A neutral missing aluminum atom (v_Al) in Al2Mn2YC (P4/mmm, No. 123) (calculated in a cell of 24 atoms) was studied in DFT-r2SCAN, where its average outward movement of the atoms coordinating the defect site equals 0.005 Å and its maximum host-atom displacement equals 0.068 Å.

Within MACE-MPA-0 (machine-learned potential), PtCu2Al (F-43m) is found to have a second-order elastic constant C11 of 145.5 GPa, a second-order elastic constant C12 of 157.2 GPa and a second-order elastic constant C44 of 84.15 GPa.

Within DFT-PBEsol, the (10-10) face of Co3Nb2Ge (P63/mmc, No. 194) (film 8.4 angstroms in thickness) is found to have a density of states N(E) averaged over approximately E_F ± 0.2 eV of 1.283 states/eV per atom.

Within DFT (LDA), lithium on the nickel site (Li_Ni) in wolframite-type nickel molybdate (25% Li substitution) (remark: not the ground state) is found to have a total spin magnetic moment of the cell of 5 Bohr magnetons and a maximum site-projected spin moment of 1.212 Bohr magnetons.

Within PET-OMat-S (machine-learned potential), the (0001) face of Ga3InAg3 (P63/mmc, No. 194) (film 4.7 angstroms in thickness) is found to have a γ_surf of 0.46 J/m2.

Within DFT-PBEsol, the (100) face of Zn4Sr2Ba (Immm, No. 71) (film 6.6 angstroms in thickness) is found to have a γ_surf of 0.60 J/m2.

Within DFT-HSE06, ordered InP0.5As0.25Sb0.25 (Amm2, No. 38) is found to have a calculated largest spacing between adjacent energy levels near the Fermi level of 0.424 eV and a calculated energy of the lowest unoccupied state relative to the highest occupied state of 0.424 eV.

Rh3MgB (C2, No. 5) was studied in r2SCAN+SOC, where its density of states N(E) averaged over approximately E_F ± 0.4 eV equals 0.627 states/eV per atom.

Within r2SCAN+rVV10, a neutral sulfur antisite on the tungsten site (S_W) (site 2 of 2) in ordered TaWS1.5Se2.5 (P3m1, No. 156) (calculated in a cell of 36 atoms) is found to have a density of states N(E) averaged over approximately E_F ± 0.4 eV of 0.387 states/eV per atom.

AgIr3Sc4 (P4/mmm, No. 123) was studied in DFT-PBEsol (remark: doubtful), where its density of states N(E) averaged over approximately E_F ± 0.4 eV equals 0.474 states/eV per atom.

Within DFT-r2SCAN, the (110) face of ordered Hf0.8Ti0.2Zn (P4/mmm, No. 123) (film 6.8 angstroms in thickness) is found to have a γ_surf of 1.95 J/m2.

A neutral As-on-Zn antisite in CaZnAsH (R-3m) (56-atom cell, from the pure elements) was studied in DFT-HSE06 (remark: doubtful: it includes the strain energy of another functional's geometry), where its E_form equals 2.43 eV.